gas-phase reaction HfI4 + SiCl(OSiH3)3 → HfClI3 + SiI(OSiH3)3, second reactant: a molecular model of a chloride; surface modeled: silica | PW6B95-D3(BJ)//ωB97X-D3(BJ) (remark: not checked against measurements; another of the model's groups binds in the highest saddle, which may lie too low) | enthalpic barrier at 298 K from infinitely separated reactants along the singlet reaction path 35.3 kJ mol⁻¹
an isolated pair of neutral Mn and Ta atoms, lowest electronic state found, classical scattering by the repulsive part of the potential, Mn striking Ta at rest, by laboratory energy | scalar-relativistic r²SCAN (remark: not checked against measurements) | Sn(E = 130 eV) 176 eV Å² | Sn(E = 391 eV) 354 eV Å² | Sn(E = 1304 eV) 700 eV Å² | Sn(E = 3911 eV) 1160 eV Å²
amorphous Ga-Zn oxide (Ga:Zn = 1:2), metal with a share of the trapped electrons at interstitial H (charge -1; with two electrons trapped on metals) | r²SCAN ΔSCF (remark: not checked against measurements; a learned potential made the glass; without the cell's charged background, about 0.2 eV higher per unit of positive charge; some sites may ionize in a larger cell; some sites include a lasting rearrangement of the glass; most sites are probably less stable than at charge +1) | Ga 2p BE shift vs. the defect-free film's Ga mean (average of 5 Ga sites) -0.91 eV | Ga 2p XPS binding-energy shift from the element's average in the defect-free film (lowest of 5 sites occupied by Ga) -1.26 eV | Ga 2p BE shift vs. the defect-free film's Ga mean (highest of 5 sites occupied by Ga) -0.62 eV | Zn 2p BE shift vs. the defect-free film's Zn mean (average of 9 Zn sites) -0.15 eV | Zn 2p XPS binding-energy shift from the element's average in the defect-free film (lowest of 9 sites occupied by Zn) -0.43 eV | Zn 2p BE shift vs. the defect-free film's Zn mean (highest of 9 sites occupied by Zn) 0.26 eV
θ-aluminium oxide [C2/m], vacant oxygen site, lowest formation energy configuration for each q | DD-r²SCAN (remark: the supercell may bias an open shell's anisotropy; not checked against measurements) | strain derivative of the defect formation energy, dE_f/dε, for biaxial tension in the (001) plane, q = -1, EF at the VBM 30 meV/% | strain sensitivity of the charged-state formation energy at the VBM, q = -1, uniaxial tensile stress along [100], signed per unit tensile strain -16 meV/%